First-principles data

Be4ZnCdSe6 (space group P1) was studied in OFR2, where its hole conductivity effective mass (directional harmonic mean) equals 0.378 mₑ and its energy of mixing ΔE_mix (reference states: Be2ZnSe3 and Be2CdSe3, both in space group Cc) equals 5.218 meV atom⁻¹.
BaAlSiN3 (space group P21) was studied in r2SCAN+rVV10, where its hole conductivity effective mass (directional harmonic mean) equals 0.955 mₑ.
Within DFT-PBEsol, Ag2CrInO4 (space group C2/m) (remark: not the ground state; doubtful: the gap is so narrow that the bands may be inverted) is found to have a hole conductivity effective mass (directional harmonic mean) of 3.988 mₑ.
Within DFT (LDA), B3PAsSb (space group P3m1) is found to have a hole conductivity effective mass (directional harmonic mean) of 0.269 mₑ.
AgInSiSe4 (space group I-4) was studied in DFT (r2SCAN), where its hole conductivity effective mass (directional harmonic mean) equals 1.049 mₑ.
Within DFT-PBEsol, ordered Cd0.125Zn0.875S0.5Se0.5 (space group P3m1) is found to have a hole conductivity effective mass (directional harmonic mean) of 0.402 mₑ, a VRH shear modulus G of 28.35 GPa, an E_VRH of 74.71 GPa, a C11 of 107.1 GPa and a C12 of 51.24 GPa.
Within TASK, Hf2Zr2S3Se5 (space group P3m1) is found to have a hole conductivity effective mass (directional harmonic mean) of 0.327 mₑ.
Within rev-vdW-DF2, KIrSe2 (space group R3m) is found to have a hole conductivity effective mass (directional harmonic mean) of 0.959 mₑ, a VRH shear modulus G of 31.51 GPa, an E_VRH of 80.36 GPa, a C11 of 127.6 GPa and a C12 of 47.08 GPa.
ordered Sc2Mo0.5W0.5N4 (space group F222) was studied in MS-B86bl, where its hole conductivity effective mass (directional harmonic mean) equals 0.976 mₑ and its energy of mixing ΔE_mix (reference states: Sc2WN4 and Sc2MoN4, both in space group Fddd) equals 0.092 meV atom⁻¹.
Cs2Rb2BeP2 (space group R-3m) was studied in r2SCAN+D4, where its hole conductivity effective mass (directional harmonic mean) equals 1.527 mₑ.
Within DFT (LDA), Cd6SeS5 (space group P-62m) (remark: doubtful) is found to have a hole conductivity effective mass (directional harmonic mean) of 0.424 mₑ.
Within SCAN+rVV10, NaCaCdSb (space group F-43m) (remark: doubtful: the gap is so narrow that the bands may be inverted) is found to have a hole conductivity effective mass (directional harmonic mean) of 0.139 mₑ.
Rb2K2SeS (space group Pmn21) was studied in r2SCAN+D3(BJ)-ATM, where its hole conductivity effective mass (directional harmonic mean) equals 1.718 mₑ and its energy of mixing ΔE_mix (reference states: RbKS and RbKSe, both in space group Pnma) equals 3.072 meV atom⁻¹.
InGa5P4As2 (space group P3m1) was studied in DFT-PBEsol, where its hole conductivity effective mass (directional harmonic mean) equals 0.193 mₑ, its VRH shear modulus G equals 44.30 GPa, its E_VRH equals 111.0 GPa, its C11 equals 140.2 GPa and its C12 equals 44.20 GPa.
In5P4As (space group I-4) was studied in DFT (r2SCAN), where its hole conductivity effective mass (directional harmonic mean) equals 0.140 mₑ.
Ba2SeS2 (space group Cmc21) was studied in MS1 (remark: doubtful), where its hole conductivity effective mass (directional harmonic mean) equals 0.745 mₑ.
Within DFT (r2SCAN), MgScAlS4 (space group Imma) is found to have a hole conductivity effective mass (directional harmonic mean) of 0.582 mₑ.
Bi2OSe2 (space group Cmc21) was studied in r2SCAN+D3(BJ)-ATM, where its hole conductivity effective mass (directional harmonic mean) equals 0.661 mₑ.
K4NiP2S8 (space group P-1) was studied in DFT-PBEsol (remark: doubtful), where its hole conductivity effective mass (directional harmonic mean) equals 3.305 mₑ.
Within DFT-PBEsol, LuMgPO (space group R-3m) is found to have a hole conductivity effective mass (directional harmonic mean) of 0.590 mₑ, a VRH shear modulus G of 53.36 GPa, an E_VRH of 134.8 GPa, a C11 of 156.6 GPa and a C12 of 72.83 GPa.
thallium hexafluoroantimonate (TlSbF6) (space group R-3) was studied in DFT (LDA), where its hole conductivity effective mass (directional harmonic mean) equals 3.985 mₑ.
Within WC, BeMgSe2 (space group P-4m2) is found to have a hole conductivity effective mass (directional harmonic mean) of 0.446 mₑ.
Cs2TeBr4I2 (space group I4/mmm) was studied in r2SCAN+rVV10, where its hole conductivity effective mass (directional harmonic mean) equals 0.994 mₑ.
AlGa2PSb2 (space group I-4m2) was studied in DFT-PBEsol, where its hole conductivity effective mass (directional harmonic mean) equals 0.114 mₑ, its VRH shear modulus G equals 34.36 GPa, its E_VRH equals 86.60 GPa, its C11 equals 112.4 GPa and its C12 equals 23.05 GPa.